Simulation summary

hybrid DFT (HSE06) gives NaAcTiO4 [P4/nmm] a calculated E_g (direct) of 4.38 eV, a calculated fundamental gap including spin–orbit effects of 4.08 eV and a calculated direct gap E_g,dir with spin-orbit coupling included of 4.21 eV. r2SCAN+rVV10 gives KBr2Cl4 [I-42d] a shortest Br–Cl bond length of 2.36 Å and a shortest K–Cl bond length of 3.15 Å. hybrid DFT (HSE06) gives Ag2ZnSbS4 [I-4] a max. abs. magnetic moment per S atom (within atomic spheres) of 0.14 μ_B. r2SCAN+U predicts that Na2CaCoF6 [P21/c] has a mean Na Bader volume of 8.4 Å^3, a mean Ca Bader volume of 11.4 Å^3, a mean Co Bader volume of 9.2 Å^3 and a mean F Bader volume of 15.3 Å^3. DFT (r2SCAN) predicts that ScTa2Ru3 [P4/mmm] has a formation energy from the elements of -0.57 eV/atom. r2SCAN with spin–orbit coupling predicts that Ca2RhVO6 [P21/c] has an energy separation of the spin-split valence bands of 0.00 meV, an α (VB spin splitting) of 0.00 eV Å, a spin-orbit-induced spin splitting in the conduction band of 0.00 meV and a spin-splitting coefficient α_CB of 0.00 eV Å. DFT (r2SCAN) predicts that Ca3NbO6 [P21/c] has an incompressibility of 118 GPa. DFT (r2SCAN) gives Zr6NbZn [Fmmm] an average QTAIM charge of Zr of 0.35 e, an average QTAIM charge of Nb of -1.02 e and an average QTAIM charge of Zn of -1.10 e. DFT (r2SCAN) gives TiTaNb4 [C2/m] (remark: metallic, and in good metals electrons carry most of the heat) a K/G of 6.08, a speed of sound (longitudinal) of 4.66 km/s, a v_t of 1.71 km/s, a Debye sound velocity v_D of 1.94 km/s, a Debye temperature T_D of 221 K and a minimum lattice thermal conductivity of 0.66 W/(m·K). DFT (r2SCAN) gives Ti3CrCo2 [Cmmm] a V_zz at the Cr nucleus of -2.52 ×10²¹ V/m², an EFG asymmetry parameter η at the Cr site of 0.27, an abs(C_Q) for Cr of 9.15 MHz, a highest nuclear quadrupole resonance frequency of chromium of 4.63 MHz, a V_zz at the Co nucleus of 1.36 ×10²¹ V/m² and an EFG asymmetry parameter η at the Co site of 0.02. DFT (r2SCAN) gives CeCo2GeN [Cmcm] a bare plasma frequency ω_pl of 2.01 eV, a square root of the mean-square Fermi velocity of 1.89 ×10⁵ m/s, a product of electrical resistivity ρ and carrier mean free path λ of 24.6 ×10⁻¹⁶ Ω m², a ħω_p,min of 1.46 eV, a highest plasma frequency ω_p in any direction of 2.76 eV and a ρ × λ (best axis) of 14.7 ×10⁻¹⁶ Ω m². r2SCAN+rVV10 predicts that C25H28O4 [P1] has a K/G of 2.63, a speed of sound (longitudinal) of 3.86 km/s, a v_t of 1.94 km/s, a Debye sound velocity v_D of 2.17 km/s, a Debye temperature T_D of 318 K and a minimum lattice thermal conductivity of 1.0 W/(m·K).